Computed values

## AlCpI2 adsorbed on Al/Cu-terminated η2-CuAl(001) (axes b < c < a)
detailed balance with unit sticking on rev-vdW-DF2 results
remark: this method missed its lab check on binding energies; an adsorbate's ring lies on the surface, and has nearly left its metal
log10(kd/s⁻¹) for desorption at 200 °C: -9.2
log10(kd/s⁻¹) for desorption at 300 °C: -4.2
log10(kd/s⁻¹) for desorption at 400 °C: -0.8